{"formula": "monoclinic HfO2", "sg": "P2_1/c", "case": "Ir_{Hf}, N↑ − N↓ equivalent to 0 μB at q = -1 and 1 μB at q = -2", "xc": "HSE", "remark": "a lower electronic state was found; one charge is never the lowest (negative U); the carrier changes its orbital on the way; one vibration describes it poorly; from an extrapolated curve; such barriers missed their lab check, and real ones can be far lower", "electron capture barrier from Marcus theory (initial charge state -1) [eV]": 0.24}
{"formula": "diamond cubic Si", "sg": "Fd-3m", "case": "vacancy of Si next to interstitial O, net spin 1 μB at charge +1 and 0 μB at charge 0", "xc": "DD-r²SCAN", "remark": "a lower electronic state was found; from an extrapolated curve; such barriers missed their lab check, and real ones can be far lower", "Marcus activation energy for hole capture by the defect in charge state 0 [eV]": 0.06}